Calculated properties

titanium molybdenum nitride (TiMo3N4) (space group P2/m) | r2SCAN meta-GGA | shortest distance from Mo to its first shell of neighbours 2.153 Å | longest distance from Mo to its first shell of neighbours 2.196 Å
tungsten molybdenum telluride (WMoTe4) (space group Pm) | PBE+D3(BJ) | shortest distance from Mo to its first shell of neighbours 2.697 Å | longest distance from Mo to its first shell of neighbours 2.873 Å
hafnium molybdenum oxide (HfMoO5) (space group Pm) | GGA-PBE | shortest distance from Mo to its first shell of neighbours 1.775 Å | longest distance from Mo to its first shell of neighbours 2.215 Å
tungsten molybdenum oxide (WMoO6) (space group P4mm), +2% (001) biaxial strain, out-of-plane dimension fixed | GGA-PBEsol (remark: doubtful) | shortest distance from Mo to its first shell of neighbours 1.703 Å
WMo7 intermetallic (space group P2/m) | GGA-PBE | shortest distance from Mo to its first shell of neighbours 2.738 Å | longest distance from Mo to its first shell of neighbours 2.744 Å
MoO2Br2, 2D sheet, under an in-plane biaxial strain of -0.5% | GGA-PBE (remark: doubtful) | shortest distance from Mo to its first shell of neighbours 1.735 Å | longest distance from Mo to its first shell of neighbours 1.756 Å
zirconium molybdenum nitride (ZrMoN2) (space group C2/m) | GGA-PBEsol | shortest distance from Mo to its first shell of neighbours 2.119 Å | longest distance from Mo to its first shell of neighbours 2.340 Å
tungsten molybdenum nitride (WMo5N6) (space group C2/m) | GGA-PBE | shortest distance from Mo to its first shell of neighbours 2.174 Å | longest distance from Mo to its first shell of neighbours 2.200 Å
VW3MoC4N (space group Cm) | r2SCAN meta-GGA | shortest distance from Mo to its first shell of neighbours 2.167 Å | longest distance from Mo to its first shell of neighbours 2.210 Å
WMo3N2 (space group Cm) | r2SCAN meta-GGA | shortest distance from Mo to its first shell of neighbours 2.104 Å | longest distance from Mo to its first shell of neighbours 2.160 Å
W3MoS6Te2 (space group Pm) | r²SCAN+D3(BJ) | shortest distance from Mo to its first shell of neighbours 2.406 Å | longest distance from Mo to its first shell of neighbours 2.701 Å
molybdenum chromium boride (MoCrB8) (space group C2/m) | GGA-PBE | shortest distance from Mo to its first shell of neighbours 2.177 Å | longest distance from Mo to its first shell of neighbours 2.312 Å